- BaMg₃Sn₂ (C2/m, #12): r2SCAN meta-GGA reflectance (450 nm) 55 %, reflectance (550 nm) 54 %, reflectance (633 nm) 54 %, reflectance (650 nm) 53 %
- Pd₆AuZn₂ (P4₂/mnm, #136): r2SCAN meta-GGA reflectance (450 nm) 56 %, reflectance (550 nm) 59 %, reflectance (633 nm) 62 %, reflectance (650 nm) 63 %
- Ba2LaS3 (C2/m): r2SCAN+rVV10 reflectance (450 nm) 11 %, reflectance (550 nm) 6 %, reflectance (633 nm) 5 %, reflectance (650 nm) 5 %
- MoIr₂Si₃ (Pmc2₁, #26): r2SCAN meta-GGA reflectance (450 nm) 39 %, reflectance (550 nm) 40 %, reflectance (633 nm) 43 %, reflectance (650 nm) 44 %
- Ta₃Nb₂Ir (Cmmm, #65): r2SCAN meta-GGA reflectance (450 nm) 56 %, reflectance (550 nm) 59 %, reflectance (633 nm) 62 %, reflectance (650 nm) 62 %
- HfZrMnIr (F4̄3m, #216): r2SCAN meta-GGA reflectance (450 nm) 56 %, reflectance (550 nm) 55 %, reflectance (633 nm) 50 %, reflectance (650 nm) 50 %
- tetragonal BaGd₂Mn₂O₇ (P4₂/mnm, #136): r2SCAN+U reflectance (450 nm) 9 %, reflectance (550 nm) 9 %, reflectance (633 nm) 14 %, reflectance (650 nm) 15 %
- ordered Pd₃Ga₀.₅Al₀.₅ (Cmmm, #65): r2SCAN meta-GGA reflectance (450 nm) 54 %, reflectance (550 nm) 58 %, reflectance (633 nm) 60 %, reflectance (650 nm) 61 %
- La₃GaN (Imma, #74): r2SCAN+rVV10 reflectance (450 nm) 52 %, reflectance (550 nm) 51 %, reflectance (633 nm) 57 %, reflectance (650 nm) 57 %
- La₂CuZnSi₂ (P6̄m2, #187): r2SCAN meta-GGA reflectance (450 nm) 41 %, reflectance (550 nm) 44 %, reflectance (633 nm) 49 %, reflectance (650 nm) 49 %
- ScNi₂B₂ (I4/mmm, #139): r2SCAN meta-GGA reflectance (450 nm) 51 %, reflectance (550 nm) 58 %, reflectance (633 nm) 65 %, reflectance (650 nm) 67 %
- Ti₂PdSi₂ (P4/mbm, #127): r2SCAN meta-GGA reflectance (450 nm) 46 %, reflectance (550 nm) 48 %, reflectance (633 nm) 52 %, reflectance (650 nm) 53 %